Computed values

Q: What does r2SCAN0 give for As2 Ga1 In3 P2 [Cm]?
A: The calculated band-gap energy is 1.92 eV.

Task: estimate the r²SCAN result for Sn4AsSbBr2 [P2/m].
Answer: calculated band-gap energy 0.00 eV

Q: What does r²SCAN give for SiS2 [P6322]?
A: The calculated band-gap energy is 1.81 eV.

Q: What does optB88-vdW give for Hg5 Mg1 Se4 Te2 [P31m]?
A: The calculated band-gap energy is 0.00 eV.

Task: estimate the HSE result for Cu4 In1 Lu1 [F-43m].
Answer: calculated band-gap energy 0.00 eV

Task: estimate the HSE result for Al1 F6 La1 [Fm-3m].
Answer: calculated band-gap energy 9.27 eV

Q: What does HSE give for Ba2 O6 Pb1 Sn1 [C2/m]?
A: The calculated band-gap energy is 1.40 eV.

Q: What does AM05 give for As2 Ga1 In3 Sb2 [Pmm2]?
A: The calculated band-gap energy is 0.00 eV.

Q: What does evGW0@r2SCAN give for Cd1 I4 Li2 [C2/m]?
A: The calculated band-gap energy is 4.20 eV.

Task: estimate the MS-B86bl result for BaPdGe3 [I4mm].
Answer: calculated band-gap energy 0.00 eV

Experiment gives unstrained Li2O (Fm-3m) a band gap of 8.0 eV (single crystal).
Task: estimate the r²SCAN result for Li2O (lithium oxide) [Pnma] (uniaxial [100] strain of +0.8%) (remark: doubtful: the cell may not be fully relaxed).
Answer: calculated band-gap energy 6.80 eV

Q: What does DD-r2SCANH give for Ba1 Ra2 Se6 Sr3 [Cm]?
A: The calculated band-gap energy is 3.65 eV.

Task: estimate the vdW-DF3-opt2 result for Mg2 O4 Pd1 [Cmmm].
Answer: calculated band-gap energy 1.52 eV

Task: estimate the HSE result for Bi1 La1 Mn1 O6 [P312] (remark: not the ground state).
Answer: calculated band-gap energy 3.35 eV

Task: estimate the HSE result for As1 B5 N2 P2 [I-4m2] (uniaxial [001] strain of -3%).
Answer: calculated band-gap energy 0.93 eV

Task: estimate the r²SCAN result for Cu1 Pd1 Zn1 [I4mm].
Answer: calculated band-gap energy 0.00 eV